First-principles data

When the ($\mathrm{La_{Hf}}$–$\mathrm{W_{Hf}}$) defect complex in monoclinic HfO$_2$ (most stable geometry for each charge state) is calculated with DFT (r2SCAN) (remark: not checked against measurements), the transition level ε(0/-1) measured from the VBM is 3.05 eV, the pressure dependence of the (0/-1) level above E$_V$, d(E$_T$ − E$_V$)/dP is 26 meV/GPa and the pressure coefficient of the depth of the (0/-1) charge transition level below the conduction band edge is -20 meV/GPa.

We ran DFT (r2SCAN) on a $\mathrm{Mo_{Zr}}$ center in monoclinic ZrO$_2$ (most stable geometry for each charge state) (remark: not checked against measurements) and found that its transition level ε(+2/+1) measured from the VBM is 1.61 eV, its pressure dependence of the (+2/+1) level above E$_V$, d(E$_T$ − E$_V$)/dP is 5 meV/GPa and its pressure coefficient of the depth of the (+2/+1) charge transition level below the conduction band edge is -4 meV/GPa.

We ran DD-RSH-CAM on a $\mathrm{W_{Bi}}$ center in rhombohedral Bi$_2$Te$_3$ (remark: spin-orbit coupling matters here, and is left out; less sure for a partly filled d or f shell; a charge may not be stable; this method missed its lab check) and found that its transition level ε(+1/0) measured from the VBM is 0.03 eV and its transition level ε(+1/0) measured down from the CBM is 0.66 eV.

We ran r2SCAN+rVV10 with HSE06 band edges on interstitial Mn in As2Se3 (space group C2/m) (remark: a lower state may be missing; less sure for a partly filled d or f shell; this method missed its lab check) and found that its transition level ε(+2/-1) measured from the VBM is 0.81 eV and its transition level ε(+2/-1) measured down from the CBM is 0.25 eV.